Computed values

crystal & space group & case & functional & remark & result \\
\hline
Ru(0001)-(1×1)-H with H in all fcc hollows & - & C atom (in a molecule with no bond to the surface; bonded to 2 H and 2 C; one of 2 alike) of intact adsorbed trimethyl(pyrrolidino)silane, areal coverage of 0.99 per square nanometer & RPBE ΔSCF on r2SCAN+rVV10 geometries & its lab check passed, but had no case like this & C 1s binding energy (referenced to the Fermi level, calibrated to one measured line) 284.38 eV \\
a-GaZnO (Ga:Zn = 1:2) & - & O atom (bonded to 1 Ga and 3 Zn at 1.91 to 2.21 Å), pristine structure from quench run 5 & LAK on r2SCAN geometries & such values missed their lab check; a learned potential made the glass & ¹⁷O QCC (C_Q) 3.19 MHz \\
product complex of the gas-phase ligand exchange Rh(C2H4)2(acac) + SiH2Cl2 → Rh(C2H4)2Cl + SiH2ClOC(CH3)(CHC(CH3)(O)) & - & singlet; acac: acetylacetonate & ωB97X-D3(BJ) & - & separation of the silicon and oxygen atoms between which the reaction forms a bond 1.72 Å; Mayer bond order of the new Si–O bond made by the reaction 1.55 \\
clean (111) surface of rhodium & - & band of the C-H stretch of CH3 bonded to N (the lower in wavenumber of 2 such; 2 modes per cell) at the reacting site after the step SiMe3(NMe2) → SiMe3* + NMe2*, cell area 1.0 nm² & rev-vdW-DF2 & the product may have lower forms & average length of the stretching bonds 1.114 Å \\
regular C-C bond with added F in interface model 4 of SiO$_{2}$ on the polar faces of 4H-SiC & - & 1.1 Å inside 4H-SiC from interface 1, SiO$_{2}$/4H-SiC on the (0001) Si face & HSE06 hybrid DFT & one site in one model; the passivant doesn't stay bonded at the defect; its depth differs with its charge & d(F–Si), shortest bond of the F atom, q = -1 1.697 Å; IAO charge of the F atom, charge state -1 -0.62 e \\
hydroxylated (101) face of α-cristobalite SiO$_{2}$ with 4.9 OH nm⁻² present as single silanols & - & band of the symmetric Mo-Cl stretch of Cl bonded to Mo (one mode per cell) at the reacting site before the step O-MoCl4* + AlEt3 → O-MoEtCl3* + AlEt2Cl (earlier: MoCl5 binds at O-H and loses Cl as HCl), cell area 1.6 nm² & r2SCAN+rVV10 & such values missed their lab check in r2SCAN+rVV10 & ν̃_harm 402 cm-1 \\
amorphous HfO2 with 6.7 OH per nm² & - & F atom (in CHF2; bonded to C) of reacted CF2 (turned into CHF2 (with H from the slab, on Hf and O)), coverage 0.84 per nm² & HSE06 ΔSCF on r2SCAN+rVV10 geometries & not checked against measurements; one small patch, and a learned potential made the glass; other products may be lower & F 1s XPS chemical shift referenced to the F atom bonded to C in the free CF$_{2}$ molecule -3.99 eV \\
amorphous In-Ga-Zn oxide (In:Ga:Zn = 2:1:3) & - & Zn atom (bonded to 4 O; 3.26 Å from the defect) at an O vacancy (charge 0; the missing O was bonded to 1 In, 1 Ga and 1 Zn; nearest metals Ga at 1.7 Å, Zn at 1.7 Å, In at 2.2 Å, In at 3.0 Å and Zn at 3.3 Å) & LAK on r2SCAN geometries & such values missed their lab check; a learned potential made the glass & nuclear quadrupole coupling constant C_Q of ⁶⁷Zn 26.6 MHz \\
bare anatase TiO2(101) & - & C atom (bonded to 3 H and C; one of 2 alike) of intact adsorbed acetone, coverage 0.86 per nm² & HSE06 ΔSCF on r2SCAN+rVV10 geometries & not checked against measurements & shift in C 1s core-electron binding energy from that of C bonded to 3 H and C in gas-phase acetone 0.02 eV \\
RuSi & Pm-3m & compression ∥ [110], all other σ$_{ij}$ = 0 & r2SCAN meta-GGA & run without spin, though a magnetic state lies lower at the highest stress & strain energy at 0.8% compressive strain 0.6 meV/atom; strain energy at 2% compressive strain 4.1 meV/atom; strain energy at 4% compressive strain 18.5 meV/atom; strain energy at 6% compressive strain 45.5 meV/atom; strain energy at 8% compressive strain 86.8 meV/atom \\
aqueous conversion of [Hf(C4H4O5)(H2O)5]²⁺ (dodecahedral, singlet, ligand bound by 1 alcohol O and 2 carboxyl O, protonated at carboxyl O) to [Hf(C4H4O5)(H2O)6]²⁺ (dodecahedral, singlet, ligand bound by 1 alcohol O and 1 carboxyl O, protonated at carboxyl O) & - & balanced by liquid water; ligand, in any protonation state: L-malate & LC-ωPBE-D3(BJ)/SMD//B3LYP-D4 with no outer waters & not checked against measurements & standard Gibbs energy change (ΔG°, 25 °C) 3.9 kJ/mol \\
the gas-phase reaction AuMe3(PF3) → AuMe3 + PF3 & - & - & a collision-limit estimate on r2SCAN-D4//PBE0-D3(BJ) & not checked against measurements & upper bound on log10(k∞/s⁻¹) at 200 °C 5.5; upper bound on log10(k∞/s⁻¹) at 300 °C 7.8; upper bound on log10(k∞/s⁻¹) at 400 °C 9.4 \\